{"formula": "HfNbSe2Te2", "sg": "C2/m, no. 12", "case": "+1% (100) biaxial strain, out-of-plane dimension fixed", "xc": "rev-vdW-DF2", "average DOS within approximately ±0.2 eV of the Fermi level [states/eV per atom]": 0.508, "E(ε) − E(0) [meV atom⁻¹]": 1.749, "average of the two in-plane principal stresses (tension taken as positive) [GPa]": 1.161}
{"formula": "NiSn", "sg": "C2/m, no. 12", "xc": "hybrid DFT (HSE06)", "average DOS within approximately ±0.2 eV of the Fermi level [states/eV per atom]": 0.239}
{"formula": "W2RuPt2Si4", "sg": "P3m1", "xc": "DFT (LDA)", "average DOS within approximately ±0.2 eV of the Fermi level [states/eV per atom]": 0.423}
{"formula": "hexagonal TaB2", "case": "-1.5% uniaxial deformation along [0001], cell otherwise fixed", "xc": "DFT (LDA)", "average DOS within approximately ±0.2 eV of the Fermi level [states/eV per atom]": 0.314, "average electron speed at the Fermi level [10⁵ m/s]": 9.089}
{"formula": "Ta3Nb2Rh", "sg": "P4/mmm", "case": "+1.5% biaxial strain in the (001) plane", "xc": "DFT (PBEsol)", "average DOS within approximately ±0.2 eV of the Fermi level [states/eV per atom]": 0.810, "E(ε) − E(0) [meV atom⁻¹]": 7.060, "average of the two in-plane principal stresses (tension taken as positive) [GPa]": 4.734}
{"formula": "NiCu4S5", "sg": "I-4, no. 82", "xc": "hybrid DFT (HSE06)", "average DOS within approximately ±0.2 eV of the Fermi level [states/eV per atom]": 0.463}
{"formula": "Hf4GaGeC2", "sg": "P-6m2, no. 187", "xc": "LAK", "average DOS within approximately ±0.2 eV of the Fermi level [states/eV per atom]": 0.317}
{"formula": "AgInSe2", "sg": "R-3m", "case": "+1.2% shear strain between [0001] and [11-20]", "xc": "DFT (r2SCAN)", "average DOS within approximately ±0.2 eV of the Fermi level [states/eV per atom]": 0.187, "average electron speed at the Fermi level [10⁵ m/s]": 3.423, "E(ε) − E(0) [meV atom⁻¹]": -0.198, "shearing stress [GPa]": -0.149}
{"formula": "MnPd2Ni", "sg": "P4/mmm, no. 123", "xc": "DFT (LDA)", "remark": "not the ground state", "average DOS within approximately ±0.2 eV of the Fermi level [states/eV per atom]": 1.434, "average electron speed at the Fermi level [10⁵ m/s]": 2.530, "degree of spin polarisation around E_F [%]": -10.72, "G_VRH [GPa]": 58.90, "VRH Young's modulus [GPa]": 158.6, "elastic stiffness constant C11 [GPa]": 252.2}
{"formula": "Co2Al", "sg": "P63/mmc", "case": "on the lattice of Pd2Al", "xc": "BEEF-vdW", "average DOS within approximately ±0.2 eV of the Fermi level [states/eV per atom]": 2.062, "degree of spin polarisation around E_F [%]": -78.64, "max. atomic spin moment m_s [μB]": 1.730}
{"formula": "RuNiCoGa", "sg": "F-43m", "xc": "DFT (r2SCAN)", "average DOS within approximately ±0.2 eV of the Fermi level [states/eV per atom]": 0.646, "average electron speed at the Fermi level [10⁵ m/s]": 2.799, "degree of spin polarisation around E_F [%]": -49.55, "max. atomic spin moment m_s [μB]": 1.639}
{"formula": "Hf2Pb2C", "sg": "R-3m, no. 166", "xc": "hybrid DFT (HSE06)", "average DOS within approximately ±0.2 eV of the Fermi level [states/eV per atom]": 0.567}
{"formula": "Pd4In", "sg": "Imma, no. 74", "case": "in the Au4In lattice", "xc": "PBEsol+SOC", "average DOS within approximately ±0.2 eV of the Fermi level [states/eV per atom]": 0.963}
{"formula": "Lu2Ni4InSi3", "sg": "P-4m2, no. 115", "xc": "LAK", "average DOS within approximately ±0.2 eV of the Fermi level [states/eV per atom]": 0.515}
{"formula": "MnPd2Li", "sg": "Fm-3m, no. 225", "xc": "DFT (LDA)", "average DOS within approximately ±0.2 eV of the Fermi level [states/eV per atom]": 0.299, "average electron speed at the Fermi level [10⁵ m/s]": 6.255, "degree of spin polarisation around E_F [%]": -8.12, "max. atomic spin moment m_s [μB]": 3.701}
{"formula": "W3Si2", "sg": "P4/mbm, no. 127", "case": "(001) plane strained biaxially by +2%", "xc": "PBEsol+SOC", "average DOS within approximately ±0.2 eV of the Fermi level [states/eV per atom]": 0.552}
{"formula": "RuCoNiSi6", "sg": "Imm2", "case": "at 6 GPa", "xc": "DFT (PBEsol)", "average DOS within approximately ±0.2 eV of the Fermi level [states/eV per atom]": 0.321}
{"formula": "TiMo4Al", "sg": "C2/m, no. 12", "xc": "DFT (PBEsol)", "average DOS within approximately ±0.2 eV of the Fermi level [states/eV per atom]": 0.823}
{"formula": "NbRh", "sg": "Pmma, no. 51", "xc": "AM05", "average DOS within approximately ±0.2 eV of the Fermi level [states/eV per atom]": 1.021, "average electron speed at the Fermi level [10⁵ m/s]": 4.053}
{"formula": "MgCd3Se3Te", "sg": "Pmm2, no. 25", "case": "(001) plane strained biaxially by +1%", "xc": "PBEsol+D3(BJ)", "average DOS within approximately ±0.2 eV of the Fermi level [states/eV per atom]": 0.242}
{"formula": "Y2Ni2CGe2", "sg": "C2/m", "xc": "BEEF-vdW", "average DOS within approximately ±0.2 eV of the Fermi level [states/eV per atom]": 0.708}
{"formula": "Cu2ZnO3", "sg": "P-3m1", "xc": "DFT (r2SCAN)", "average DOS within approximately ±0.2 eV of the Fermi level [states/eV per atom]": 0.709}
{"formula": "YbCoIn2", "sg": "Cmcm, no. 63", "xc": "HSEsol", "remark": "doubtful", "average DOS within approximately ±0.2 eV of the Fermi level [states/eV per atom]": 0.554}
{"formula": "Mg2PtPd3", "sg": "Cmmm, no. 65", "case": "(001) plane strained biaxially by +1.5%", "xc": "hybrid DFT (HSE06)", "average DOS within approximately ±0.2 eV of the Fermi level [states/eV per atom]": 0.272, "E(ε) − E(0) [meV atom⁻¹]": 1.204, "average of the two in-plane principal stresses (tension taken as positive) [GPa]": 0.925}